Calculated properties

Q: What does transition-state theory on rev-vdW-DF2//r2SCAN+rVV10 give for the reaction O-H* + MoF6 → O-MoF5* + HF on methylated amorphous SiO₂ with 2.8 × 10¹⁴ Si-CH₃/cm² and 1.4 × 10¹⁴ OH/cm² (SiOCH model) (1.45 nm² slab cell, gas phase at 10 Pa) (remark: this method missed its lab check on sticking probabilities; one patch of a glass that a learned potential made; the slab may have a lower form)?
A: The log10 of the net rate per site in s⁻¹, ignoring competing reactions (150 °C) is -6.5, the log10 of the net rate per site in s⁻¹, ignoring competing reactions (250 °C) is -5.4, the log10 of the net rate per site in s⁻¹, ignoring competing reactions (350 °C) is -4.6 and the log10 of the net rate per site in s⁻¹, ignoring competing reactions (450 °C) is -4.0.

Task: estimate the transition-state theory on rev-vdW-DF2//r2SCAN+rVV10 result for the reaction HfCp(NMe2)3 → Hf(C5H5)(NMe2)2* + NMe2* (HfCp(NMe2)3 = (cyclopentadienyl)tris(dimethylamido)hafnium) at a full inhibitor layer of 1-hexyne (bound by BuCCH → C6H9* + ½ H2; 6.1 per nm²) on clean Cu(111) surface (1.48 nm² slab cell, gas phase at 10 Pa) (remark: not checked against measurements; a surface atom is drawn up, over an unknown barrier; from a constrained structure, not a true saddle; its electronic state is in doubt; the final products' energy is unknown; with estimated vibrations).
Answer: log10 of the net rate per site in s⁻¹, ignoring competing reactions (150 °C) -50.9, log10 of the net rate per site in s⁻¹, ignoring competing reactions (250 °C) -42.2 and log10 of the net rate per site in s⁻¹, ignoring competing reactions (350 °C) -36.3

Q: What does transition-state theory on r2SCAN+rVV10 give for the reaction N-H* + butanal → N-(butanal·H)* on β-Si₃N₄(0001) surface with OH and NH densities of 6.0 and 6.0 nm⁻², respectively (1.50 nm² slab cell, gas phase at 10 Pa) (remark: this method missed its lab check on sticking probabilities; a lower path may exist; the product can fall back, so it assumes a further step that takes 1 s; the slab has a lower form; with estimated vibrations)?
A: The log10 of the net rate per site in s⁻¹, ignoring competing reactions (150 °C) is -25.7, the log10 of the net rate per site in s⁻¹, ignoring competing reactions (250 °C) is -23.6, the log10 of the net rate per site in s⁻¹, ignoring competing reactions (350 °C) is -22.1 and the log10 of the net rate per site in s⁻¹, ignoring competing reactions (450 °C) is -21.0.

Q: What does transition-state theory on ωB97M-V//r2SCAN+rVV10 give for the reaction OH* + BuPO3H2 → O2P(OH)Bu* + H2O (BuPO3H2 = butylphosphonic acid) on a-Al₂O₃ (7.2 OH/nm²) (1.11 nm² slab cell, gas phase at 10 Pa) (remark: r2SCAN+rVV10 missed its lab check on sticking probabilities; no saddle was found; one patch of a glass that a learned potential made; other bonds change too; the path is probably at a poor site; the slab has a lower form; with estimated vibrations)?
A: The log10 of the net rate per site in s⁻¹, ignoring competing reactions (150 °C) is -6.7, the log10 of the net rate per site in s⁻¹, ignoring competing reactions (250 °C) is -2.2, the log10 of the net rate per site in s⁻¹, ignoring competing reactions (350 °C) is 0.9 and the log10 of the net rate per site in s⁻¹, ignoring competing reactions (450 °C) is 2.6.

Q: What does transition-state theory on r2SCAN+rVV10 give for the reaction Mo(C6H6)2 → C12H11Mo* + H* (by C-H scission, on the surface's metal atoms) at a full inhibitor layer of bis(dimethylamino)dimethylsilane (bound by SiMe2(NMe2)2 → SiC4H12N* + C2H6N*; 1.1 per nm²), less one molecule per cell, on bare TiN(100) surface (1.78 nm² slab cell, gas phase at 10 Pa) (remark: not checked against measurements; a structure isn't fully relaxed; assumes that the H is carried off; its electronic state is in doubt; with estimated vibrations)?
A: The log10 of the net rate per site in s⁻¹, ignoring competing reactions (150 °C) is -6.6, the log10 of the net rate per site in s⁻¹, ignoring competing reactions (250 °C) is -5.3 and the log10 of the net rate per site in s⁻¹, ignoring competing reactions (350 °C) is -4.4.

Task: estimate the transition-state theory on rev-vdW-DF2//r2SCAN+rVV10 result for the reaction MoF6 → MoF5* + F* at a full inhibitor layer of aniline (bound by aniline → C6H6N* + ½ H2; 2.0 per nm²) on clean W(110) surface (1.48 nm² slab cell, gas phase at 10 Pa) (remark: not checked against measurements; an unconfirmed saddle; other bonds change too; with estimated vibrations).
Answer: log10 of the net rate per site in s⁻¹, ignoring competing reactions (250 °C) 4.2, log10 of the net rate per site in s⁻¹, ignoring competing reactions (400 °C) 4.1 and log10 of the net rate per site in s⁻¹, ignoring competing reactions (550 °C) 3.8

Task: estimate the transition-state theory on optB88-vdW//r2SCAN+rVV10 result for the reaction O-H* + Hf(NMe2)4 → O-Hf(NMe2)3* + HNMe2 (Hf(NMe2)4 = tetrakis(dimethylamido)hafnium) at a full inhibitor layer of ethanol (bound by EtOH + OH* → C2H5O* + H2O; 3.4 per nm²), less one molecule per cell, on amorphous MoO3 with 4.1 OH per nm² (a model of molybdenum's native oxide) (1.46 nm² cell, gas at 10 Pa) (remark: not checked against measurements; a structure isn't fully relaxed; from a constrained structure, not a true saddle; may be too low, as electrons probably enter the slab's coarsely sampled conduction band; one patch of a glass that a learned potential made; the true top may be higher; with estimated vibrations).
Answer: log10 of the net rate per site in s⁻¹, ignoring competing reactions (150 °C) 4.1, log10 of the net rate per site in s⁻¹, ignoring competing reactions (250 °C) 4.1 and log10 of the net rate per site in s⁻¹, ignoring competing reactions (350 °C) 4.0

Task: estimate the transition-state theory on rev-vdW-DF2//r2SCAN+rVV10 result for the reaction C3H9OSi* + H2O → C3H10OSi + OH* at a full inhibitor layer of chlorotrimethylsilane (bound by SiMe3Cl + H* → SiC3H9* + HCl; 2.5 per nm²) on a-HfO₂ (6.7 OH/nm²) (1.19 nm² slab cell, gas phase at 10 Pa) (remark: r2SCAN+rVV10 missed its lab check on layers' densities and losses; one patch of a glass that a learned potential made).
Answer: log10 of the net rate per site in s⁻¹, ignoring competing reactions (150 °C) -0.9, log10 of the net rate per site in s⁻¹, ignoring competing reactions (250 °C) -0.7, log10 of the net rate per site in s⁻¹, ignoring competing reactions (350 °C) -0.5 and log10 of the net rate per site in s⁻¹, ignoring competing reactions (450 °C) -0.4

Task: estimate the transition-state theory on optB88-vdW//r2SCAN+rVV10 result for the reaction Hf(NMe2)4 → C8H23HfN4* + H* (by C-H scission; Hf(NMe2)4 = tetrakis(dimethylamido)hafnium) at a full inhibitor layer of 1-hexyne (bound by BuCCH → C6H9* + ½ H2; 6.3 per nm²), less one molecule per cell, on clean Ru(0001) surface (1.57 nm² slab cell, gas phase at 10 Pa) (remark: not checked against measurements; from a constrained structure, not a true saddle; the final products' energy is unknown; with estimated vibrations).
Answer: log10 of the net rate per site in s⁻¹, ignoring competing reactions (150 °C) -47.0, log10 of the net rate per site in s⁻¹, ignoring competing reactions (250 °C) -39.3 and log10 of the net rate per site in s⁻¹, ignoring competing reactions (350 °C) -34.0

Task: estimate the transition-state theory on r2SCAN+rVV10 result for the reaction WF6 → WF5* + F* on clean Co(0001) surface (0.84 nm² slab cell, gas phase at 10 Pa) (remark: this method missed its lab check on sticking probabilities; a higher saddle may lie on the way; the product can fall back, so it assumes a further step that takes 1 s).
Answer: log10 of the net rate per site in s⁻¹, ignoring competing reactions (150 °C) 1.8, log10 of the net rate per site in s⁻¹, ignoring competing reactions (250 °C) -1.0, log10 of the net rate per site in s⁻¹, ignoring competing reactions (350 °C) -2.9 and log10 of the net rate per site in s⁻¹, ignoring competing reactions (450 °C) -4.3